DFT results

DD-r2SCANH with spin-orbit coupling predicts that Hf5K4O12 (P-3m1, No. 164) has an excess of the least direct gap over the band gap by DD-r2SCANH of 0.00 eV.
r2SCAN, without spin-orbit coupling, over all directions gives Cu2InBSe4 (I-4) an electron effective mass of 0.13 m_e.